Calculated properties

| Crystal | System | Functional | Remark | Result |
|---|---|---|---|---|
| bare (101̄0) surface of AlN | ordered monolayer of the carboxylic acid C7H6O2 (R-COOH → RCOO* + H*, R = phenyl, H* on a surface anion), areal density 2.59 nm⁻², 2-molecule supercell | BEEF-vdW on rev-vdW-DF2 geometries | not checked against measurements | monolayer formation energy per molecule from the uncoated substrate and the vapor (negative values favorable) -4.54 eV |
| H-terminated diamond(111), with one H on each top C atom | ordered monolayer of the alkyne C10H18 (C-H* + R-C≡CH → C-CH=CHR*, R = octyl), areal density 5.21 nm⁻², 2-molecule supercell | BEEF-vdW on rev-vdW-DF2 geometries | not checked against measurements | monolayer formation energy per molecule from the uncoated substrate and the vapor (negative values favorable) -1.35 eV |
| clean Ta(110) | ordered monolayer of the phosphonic acid C7H9O3P (R-PO(OH)2 → RPO3H* + ½ H2, R = benzyl), areal density 5.21 nm⁻², 2-molecule supercell | rev-vdW-DF2 | not checked against measurements | monolayer formation energy per molecule from the uncoated substrate and the vapor (negative values favorable) -2.86 eV; area-normalised energy of reaction between the uncoated substrate and the vapour (negative when exothermic) -14.9 eV/nm²; substrate work function before coating 5.00 eV |
| bare m-WO₃(001) surface | ordered monolayer of the carboxylic acid C7H5F9O2 (R-COOH → RCOO* + H*, R = 1H,1H,2H,2H-perfluorohexyl, H* on a surface anion), areal density 3.69 nm⁻², 2-molecule supercell | BEEF-vdW on rev-vdW-DF2 geometries | not checked against measurements; protons moved, so the layer isn't quite the equation's product | monolayer formation energy per molecule from the uncoated substrate and the vapor (negative values favorable) -1.41 eV |
| clean Au(111) | ordered monolayer of the carboxylic acid C3H6O2 (R-COOH → RCOO* + ½ H2, R = ethyl), areal density 3.92 nm⁻², 2-molecule supercell | BEEF-vdW on rev-vdW-DF2 geometries | not checked against measurements; without the herringbone reconstruction | monolayer formation energy per molecule from the uncoated substrate and the vapor (negative values favorable) 0.45 eV; substrate work function before coating 5.39 eV |
| bare (100) surface of TiN | ordered monolayer of the alcohol C8H18O (R-OH → RO* + ½ H2, R = octyl), areal density 3.2 nm⁻², 2-molecule supercell | rev-vdW-DF2 | not checked against measurements | monolayer formation energy per molecule from the uncoated substrate and the vapor (negative values favorable) -1.81 eV; area-normalised energy of reaction between the uncoated substrate and the vapour (negative when exothermic) -5.8 eV/nm²; substrate work function before coating 3.19 eV |
| clean Pd(111) | ordered monolayer of the thiol C12H26S (R-SH → RS* + ½ H2, R = dodecyl), areal density 5.09 nm⁻², 1-molecule supercell | BEEF-vdW on rev-vdW-DF2 geometries | not checked against measurements; r2SCAN+rVV10's magnetism here may be an artefact | monolayer formation energy per molecule from the uncoated substrate and the vapor (negative values favorable) -1.55 eV; substrate work function before coating 5.48 eV |
| bare (110) surface of RuO₂ | ordered monolayer of the amine C6H7N (R-NH2 → RNH2*, R = phenyl), areal density 5.1 nm⁻², 2-molecule supercell | rev-vdW-DF2 | not checked against measurements; r2SCAN+rVV10's magnetism here may be an artefact; without spin, though the layer may be magnetic | monolayer formation energy per molecule from the uncoated substrate and the vapor (negative values favorable) -1.46 eV; area-normalised energy of reaction between the uncoated substrate and the vapour (negative when exothermic) -7.4 eV/nm² |
| hydroxylated wurtzite ZnO(0001), with 5.6 bridging OH per nm² | ordered monolayer of the aminosilane C10H17NSi (O-H* + R-SiMe2(NMe2) → O-SiMe2R* + HNMe2, R = phenyl), areal density 2.77 nm⁻², 2-molecule supercell | BEEF-vdW on rev-vdW-DF2 geometries | not checked against measurements; the polar slab has an unscreened field; includes a rearrangement of the surface | monolayer formation energy per molecule from the uncoated substrate and the vapor (negative values favorable) -0.85 eV |
| clean Al(111) | ordered monolayer of the alkyne C8H6 (R-C≡CH → RCC* + ½ H2, R = phenyl), areal density 4.84 nm⁻², 2-molecule supercell | optB88-vdW on rev-vdW-DF2 geometries | not checked against measurements; a thicker slab binds a little more weakly | monolayer formation energy per molecule from the uncoated substrate and the vapor (negative values favorable) -1.09 eV |
| bare (101̄0) surface of GaN | ordered monolayer of the sulfonic acid C6H6O3S (R-SO3H → RSO3* + H*, R = phenyl, H* on a surface anion), areal density 4.06 nm⁻², 2-molecule supercell | r2SCAN+rVV10 on rev-vdW-DF2 geometries | not checked against measurements | monolayer formation energy per molecule from the uncoated substrate and the vapor (negative values favorable) -3.99 eV |
| clean Co(0001) | ordered monolayer of the alkyne C12H5F17 (R-C≡CH → RCC* + ½ H2, R = 1H,1H,2H,2H-perfluorodecyl), areal density 2.72 nm⁻², 1-molecule supercell | r2SCAN+rVV10 on rev-vdW-DF2 geometries | not checked against measurements | monolayer formation energy per molecule from the uncoated substrate and the vapor (negative values favorable) -2.86 eV; substrate work function before coating 5.11 eV |